Computed values

Formula; Space group; System; Theory; Remark; Result
gas-phase ion-pair formation e⁻ + Hf(MeCp)2Me → Hf(MeCp)Me⁺ + MeCp⁻ + e⁻; -; -; PBE0-D3(BJ)//ωB97X-D3(BJ); not checked against measurements; Eth (thermochemical, 0 K) 8.90 eV
BaRu2Ge2; Fddd; r2SCAN structure, axes a < b < c; r2SCAN + Boltzmann transport with a constant mean free path; "this method missed its lab check; the mean Hall coefficient's sign depends on the scattering that is assumed; the bands' parts of the mean Hall coefficient nearly cancel, so unequal scattering could change even its sign; so anisotropic that a polycrystal's value can lie far from the mean"; "ordinary Hall coefficient for B ∥ a and ωcτ ≪ 1 at 295 K (RH < 0 for electrons) 41.5 ×10⁻¹⁰ m³/C; 295 K ordinary Hall coeff. (low field, B along b, − for electrons, + for holes) -3.85 ×10⁻¹⁰ m³/C; normal Hall coefficient at 295 K in a weak magnetic field parallel to c (negative for n-type conduction) -9.01 ×10⁻¹⁰ m³/C; directionally averaged low-field Hall coefficient R0 at T = 295 K 9.56 ×10⁻¹⁰ m³/C"
gas-phase ion-pair formation e⁻ + SeH(SiMe3) → SeH⁻ + SiMe3⁺ + e⁻; -; -; B2GP-PLYP-D3(BJ)//ωB97X-D3(BJ); not checked against measurements; Eth (thermochemical, 0 K) 7.61 eV
bare Co(0001); -; Si atom (bonded to N and 3 C) of intact adsorbed SiMe3(NMe2), coverage 1.19 per nm²; r2SCAN on r2SCAN+rVV10 geometries; -; atoms-in-molecules (AIM) charge on Si in the ground state 2.85 e